First-principles data

Crystal  System  Method  Remark  log10 of the net turnover frequency in s⁻¹ at 150 °C, neglecting competing reactions  log10 of the net turnover frequency in s⁻¹ at 250 °C, neglecting competing reactions  log10 of the net turnover frequency in s⁻¹ at 350 °C, neglecting competing reactions
a-SiO2 with a surface OH coverage of 4.1 per nm²  reaction Ru(dmbd)(CO)3 → Ru(dmbd)(CO)2* + CO (Ru(dmbd)(CO)3 = tricarbonyl(2,3-dimethylbutadiene)ruthenium) at a full inhibitor layer of bis(dimethylamino)dimethylsilane (bound by SiMe2(NMe2)2 + H* → SiC4H12N* + C2H7N; 2.1 per nm²), lateral cell area 1.45 nm², under 10 Pa of gas  transition-state theory on r2SCAN+rVV10  not checked against measurements; one patch of a glass that a learned potential made; the slab has a lower form; with estimated vibrations  -21.8  -18.3  -15.9